{"compound": "BaPtAuAs2", "space_group": "P4/nmm, no. 129", "method": "hybrid DFT (HSE06)", "DOS within ~0.4 eV of EF [states/eV per atom]": 0.264}
{"compound": "PtPdAuBi", "space_group": "F-43m, no. 216", "system": "neutral Au vacancy (V_Au), 32-atom supercell", "method": "HSE12", "DOS within ~0.4 eV of EF [states/eV per atom]": 0.252}
{"compound": "TiTa2Mo(010) surface", "space_group": "Immm, no. 71", "system": "6.9 Å thick film", "method": "DFT (r2SCAN)", "E_vac − EF [eV]": 4.76}
{"compound": "YZnIn6", "space_group": "P4/mmm, no. 123", "system": "Sn substituting for In (Sn_In) (site 1 of 2), site fraction 1/24", "method": "OFR2", "DOS within ~0.4 eV of EF [states/eV per atom]": 0.488}
{"compound": "YNiCu", "space_group": "Pmma, no. 51", "system": "neutral Ni vacancy (V_Ni), 24-atom supercell", "method": "DFT-LDA", "DOS within ~0.4 eV of EF [states/eV per atom]": 0.650}
{"compound": "VHfNbC3", "space_group": "P3m1", "method": "optPBE-vdW", "DOS within ~0.4 eV of EF [states/eV per atom]": 0.347}
{"compound": "MoRh2", "space_group": "Pnma", "system": "(100) surface, 4.7 Å film", "method": "DFT (r2SCAN)", "DOS within ~0.2 eV of EF [states/eV per atom]": 1.033}
{"compound": "In3Al3NP5", "space_group": "P3m1", "system": "Hg substituting for In (next to 3 N and 1 P), 16.7% Hg", "method": "DFT (r2SCAN)", "unit cell dimension a [Å]": 3.927, "c-axis length [Å]": 19.21, "⟨d⟩ from the doped site to its 4 NNs [Å]": 2.398, "per-atom volume change ΔV/V0 [%]": 0.440}